Calculated properties

Within HSE, scandium replacing hafnium adjacent to fluorine replacing oxygen in monoclinic hafnium oxide (#14) (charge +1, spin 1/2, on the O site with 3 Hf at a mean 2.08 Å, about C1 symmetry, nucleus: O with 3 Hf at 2.04 to 2.19 Å, 2.69 Å from the atom with the most spin) is found to have a smallest-magnitude principal value of the ¹⁷O hyperfine tensor of -0.40 MHz, an oxygen-17 hyperfine interaction tensor eigenvalue with the middle absolute value of -0.88 MHz, a ¹⁷O A-tensor eigenvalue of largest magnitude of -34.0 MHz and a core contribution to the ¹⁷O Fermi contact term of 9.33 MHz.

Within HSE, Fe on Ge's site in rutile GeO2 (P42/mnm) (charge +1, spin 3/2, about D2h symmetry, nucleus: O with 1 Fe at 1.84 Å and 2 Ge at 1.90 to 1.97 Å, 1.84 Å from the atom with the most spin, mean of 4 alike) is found to have a smallest-magnitude principal value of the ¹⁷O hyperfine tensor of -4.95 MHz, an oxygen-17 hyperfine interaction tensor eigenvalue with the middle absolute value of 5.98 MHz, a ¹⁷O A-tensor eigenvalue of largest magnitude of -17.8 MHz and a core contribution to the ¹⁷O Fermi contact term of 1.51 MHz.

Platinum replacing titanium in antiferrodistortive strontium titanate (charge +1, spin 1/2, about C1 symmetry, nucleus: O with 1 Pt at 1.94 Å, 1 Ti at 2.04 Å and 3 Sr at 2.66 to 2.78 Å, 1.94 Å from the atom with the most spin) was studied in HSE (remark: some of the distortion may be the host's own), where its smallest-magnitude principal value of the ¹⁷O hyperfine tensor equals 10.1 MHz, its oxygen-17 hyperfine interaction tensor eigenvalue with the middle absolute value equals 11.3 MHz, its ¹⁷O A-tensor eigenvalue of largest magnitude equals -47.8 MHz and its core contribution to the ¹⁷O Fermi contact term equals 15.8 MHz.

A vacancy of O in InGaZnO4 (P2/m) (Ga and Zn ordered in rows, charge +1, spin 1/2, on the O site with 3 In and 1 Zn at a mean 2.12 Å, about Cs symmetry, nucleus: O with 2 Ga at 1.90 Å and 1 Zn at 1.94 Å, 3.21 Å from the atom with the most spin) was studied in HSE (remark: this charge is never the stable one), where its smallest-magnitude principal value of the ¹⁷O hyperfine tensor equals -21.5 MHz, its oxygen-17 hyperfine interaction tensor eigenvalue with the middle absolute value equals -21.6 MHz, its ¹⁷O A-tensor eigenvalue of largest magnitude equals -31.0 MHz and its core contribution to the ¹⁷O Fermi contact term equals 2.08 MHz.

Titanium replacing magnesium adjacent to boron replacing magnesium in MgO (magnesium oxide) (charge +1, spin 1, about C1 symmetry, nucleus: O with 5 Mg at 2.08 to 2.12 Å and 1 Ti at 2.18 Å, 2.18 Å from the atom with the most spin) was studied in HSE, where its smallest-magnitude principal value of the ¹⁷O hyperfine tensor equals 2.33 MHz, its oxygen-17 hyperfine interaction tensor eigenvalue with the middle absolute value equals 2.55 MHz, its ¹⁷O A-tensor eigenvalue of largest magnitude equals -4.85 MHz and its core contribution to the ¹⁷O Fermi contact term equals 0.91 MHz.

La on Hf's site in HfSiO4 (I41/amd) (charge +1, spin 1, about C1 symmetry, nucleus: O with 1 Si at 1.65 Å and 2 Hf at 2.16 to 2.29 Å, 2.26 Å from the atom with the most spin) was studied in HSE (remark: the defect's images may have set the spin's place), where its smallest-magnitude principal value of the ¹⁷O hyperfine tensor equals -0.22 MHz, its oxygen-17 hyperfine interaction tensor eigenvalue with the middle absolute value equals 0.41 MHz, its ¹⁷O A-tensor eigenvalue of largest magnitude equals -78.5 MHz and its core contribution to the ¹⁷O Fermi contact term equals 22.1 MHz.

Platinum replacing zirconium in m-zirconia (charge +2, spin 1, about C1 symmetry, nucleus: O with 1 Pt at 1.98 Å and 3 Zr at 2.24 to 2.45 Å, 2.94 Å from the atom with the most spin) was studied in HSE (remark: a lower, rearranged state exists), where its smallest-magnitude principal value of the ¹⁷O hyperfine tensor equals 5.42 MHz, its oxygen-17 hyperfine interaction tensor eigenvalue with the middle absolute value equals 6.98 MHz, its ¹⁷O A-tensor eigenvalue of largest magnitude equals -27.5 MHz and its core contribution to the ¹⁷O Fermi contact term equals 9.16 MHz.

An oxygen vacancy adjacent to zinc replacing aluminum in sapphire (alumina) (charge +2, spin 1/2, about C1 symmetry, nucleus: O with 3 Al at 1.85 to 1.99 Å and 1 Zn at 1.90 Å, 3.87 Å from the atom with the most spin, mean of 2 alike) was studied in HSE, where its smallest-magnitude principal value of the ¹⁷O hyperfine tensor equals 7.00 MHz, its oxygen-17 hyperfine interaction tensor eigenvalue with the middle absolute value equals 7.27 MHz, its ¹⁷O A-tensor eigenvalue of largest magnitude equals -88.8 MHz and its core contribution to the ¹⁷O Fermi contact term equals 26.7 MHz.